La2Ag3Zn4In (P-4m2, No. 115)
functional: DFT (r2SCAN)
lightness in the CIE L*a*b* color space: 81
a* (CIELAB colour): -2
b* coordinate in CIELAB colour space: 8
CIE 1976 a,b chroma: 8

La4Ag3In2 (C2/m)
functional: DFT (r2SCAN)
enthalpy of formation: -0.42 eV atom⁻¹